deposition of solid Ru from gaseous Ru(CH2CHCHCH2)(CO)3 and N2H4 by Ru(CH2CHCHCH2)(CO)3 + 2 N2H4 → Ru + 4 HCN + 3 CO + 5 H2, with all other species gaseous; RPBE//rev-vdW-DF2 (remark: this method missed its lab check, putting depositions too far uphill); electronic reaction energy 6.15 eV; reaction free energy with each gas at 1 bar (200 °C) -1.32 eV; reaction free energy with each gas at 1 bar (300 °C) -2.57 eV; reaction free energy with each gas at 1 bar (400 °C) -3.83 eV
reaction of MoOCl4(g) with 4/3 NH3(g) to form Mo(s), 2/3 N2(g), 1/2 O2(g) and 4 HCl(g); rev-vdW-DF2 (remark: this method missed its lab check, putting depositions too far uphill); electronic reaction energy 4.34 eV; reaction free energy with each gas at 1 bar (200 °C) 2.13 eV; reaction free energy with each gas at 1 bar (300 °C) 1.75 eV; reaction free energy with each gas at 1 bar (400 °C) 1.38 eV